First-principles data

1. amorphous SiO2 with 4.1 F per nm², ligand transfer F* + Si(CH3)4 → CH3* + SiF(CH3)3, which hands CH3 to a top Si atom (originally bonded to 3 O and 1 F), 1.45 nm² cell: r²SCAN+rVV10 (remark: one patch of a glass that a learned potential made) C-Si distance at the transition state (a bond that the reaction forms) 1.99 Å, Si-F distance at the transition state (a bond that the reaction forms) 2.19 Å, Si-C distance at the transition state (a bond that the reaction breaks) 2.25 Å, F-Si distance at the transition state (a bond that the reaction breaks) 1.75 Å, lower bound on the transition state's imaginary frequency 183 cm-1
2. clean Si(001)-(2×1), reaction C2H2(g) → C2H2* (addition to dangling bonds; one C atom bonds to each site) at the two atoms of one dimer (bare Si and bare Si), 2.36 nm² slab cell: r²SCAN+rVV10 C-Si distance at the transition state (a bond that the reaction forms, shorter of two) 2.00 Å, C-Si distance at the transition state (a bond that the reaction forms, longer of two) 3.02 Å, lower bound on the transition state's imaginary frequency 102 cm-1